Experiment gives SnO2 (P42/mnm) a band gap of 3.6 eV (n-type). DD-r²SCANH predicts that orthorhombic SnO2 in Pbca, No. 61 has a computed minimum direct energy gap of 3.968 eV. optB88-vdW predicts that Sn4PtS10 in C2/m (remark: doubtful: it includes the strain energy of another functional's geometry) has a formation energy of -0.6 eV atom⁻¹. DFT (PBEsol) gives tetragonal TaRh in P4/mmm, No. 123 a single-crystal elastic constant C13 of 192.7 GPa, a single-crystal elastic constant C33 of 428.4 GPa, a single-crystal elastic constant C44 of 122.8 GPa, a Hill-averaged Poisson ratio of 0.339, a polycrystalline longitudinal sound velocity of 5.036 km/s and a polycrystalline transverse sound velocity of 2.484 km/s. DFT (r2SCAN) predicts that ZnMoN2 in P3m1 has a mass per unit volume of 7.816 g cm⁻³, a mean distance to the closest neighbouring atom of 2.083 angstrom, an a-axis length of 2.904 angstrom and a lattice constant c of 22.03 angstrom. MACE-MPA-0 (machine-learned potential) predicts that orthorhombic Cr2RhPt in Cmmm, No. 65 (remark: not the ground state; without LO-TO splitting) has a highest-frequency Γ mode without LO–TO splitting of 228 1/cm. vdW-DF-cx gives monoclinic Sn3Cd4SeTe6 in C2/m, No. 12 a near-Fermi-level density of states (DOS, window half-width ≈ 0.4 eV) of 0.194 states/eV per atom. Experimentally, MnCo2Si (Fm-3m) has a saturation moment per atom of 1.27 μB (ground state). DFT (r2SCAN) predicts that full-Heusler MnCo2Si has a magnetic moment of 1.2 Bohr magnetons per atom. EAM (force field) predicts that monoclinic Co2Pt5Ni3 in C2/m, No. 12 (-0.8% biaxial strain parallel to (001)) has a volume of 13 A^3/atom. Experiment gives ZnTe (F-43m) a Poisson's ratio of 0.31 and a longitudinal speed of sound of 3.8 km/s (298 K). optB88-vdW gives ZnTe in R3m a single-crystal elastic constant C13 of 32.33 GPa, a single-crystal elastic constant C33 of 97.48 GPa, a single-crystal elastic constant C44 of 19.35 GPa, a Hill-averaged Poisson ratio of 0.321, a polycrystalline longitudinal sound velocity of 3.859 km/s and a polycrystalline transverse sound velocity of 1.980 km/s. DFT (PBEsol) predicts that trigonal BaRhSO6 in P312, No. 149 (+1.5% [0001]/[11-20] shear strain) has a near-Fermi-level density of states (DOS, window half-width ≈ 0.2 eV) of 0.541 states/eV per atom, a spin polarization near E_F of -53.98 %, a maximum site-projected spin moment of 0.496 μ_B, a ΔE vs. the undeformed cell of 0.325 meV atom⁻¹ and a shear stress τ of 0.519 GPa. DFT-LDA predicts that tetragonal La2Ir4GaPb3 in P-4m2, No. 115 has a formation energy of -0.3 eV atom⁻¹. DFT (PBEsol) gives hexagonal Y3NiZn2Al3 in P-62m, No. 189 a near-Fermi-level density of states (DOS, window half-width ≈ 0.2 eV) of 0.701 states/eV per atom. r²SCAN+rVV10 gives orthorhombic SnClI in Pnma, No. 62 (under uniaxial strain of +1% in the [010] direction, other dimensions fixed) a mean distance to the closest neighbouring atom of 2.770 angstrom, a shortest Sn–neighbor distance in the first coordination shell of 2.613 angstrom and a largest Sn–ligand distance in the first coordination shell of 3.082 angstrom. DFT (r2SCAN) gives CuSiF6 in P-1 a formation energy of -2.8 eV atom⁻¹. PET-OMat-S (machine-learned potential) predicts that orthorhombic NbCr5 in Cmmm, No. 65 (remark: without LO-TO splitting) has a highest-frequency Γ mode without LO–TO splitting of 328 1/cm. DFT (r2SCAN) gives orthorhombic MoRuCo in Amm2, No. 38 (-1% biaxial strain parallel to (001)) an a-axis length of 4.182 angstrom, a cell length b of 2.643 angstrom, a lattice constant c of 13.98 angstrom, a mass per unit volume of 11.00 g cm⁻³, a mean distance to the closest neighbouring atom of 2.568 angstrom and a shortest Mo–neighbor distance in the first coordination shell of 2.560 angstrom. DFT (r2SCAN) gives orthorhombic NbW5Mo in Fmm2, No. 42 (-1% biaxial strain parallel to (010)) a volume of 16 A^3/atom. hybrid DFT (HSE06) gives Ni2In3Bi in Fmm2 a lowest q = 0 optical phonon frequency ν_opt (minus sign if imaginary) of 77.13 1/cm. DFT (PBEsol) predicts that monoclinic IrPt2Al4 in C2/m, No. 12 has a volume of 15 A^3/atom. DFT (r2SCAN) predicts that ZrTe in P-6m2 has a near-Fermi-level density of states (DOS, window half-width ≈ 0.2 eV) of 0.144 states/eV per atom. PET-OMat-S (machine-learned potential) gives orthorhombic W4Ru2CoCu in Amm2, No. 38 a volume of 14 A^3/atom. DFT (PBEsol) gives tetragonal SmFeSi in P4/nmm, No. 129 a near-Fermi-level density of states (DOS, window half-width ≈ 0.2 eV) of 3.823 states/eV per atom, a spin polarization near E_F of 85.02 % and a maximum site-projected spin moment of 5.604 μ_B. DFT (r2SCAN) gives tetragonal PdAu4Ag3 in I4/mmm, No. 139 (+1.2% biaxial strain parallel to (001)) a volume of 17 A^3/atom. DFT (r2SCAN) gives monoclinic Sr2Mo3O8 in C2/m, No. 12 a mass per unit volume of 5.671 g cm⁻³, a mean distance to the closest neighbouring atom of 2.076 angstrom, an a-axis length of 12.24 angstrom, a cell length b of 5.850 angstrom, a lattice constant c of 4.995 angstrom and an angle β between the conventional lattice vectors a and c of 104.6 °.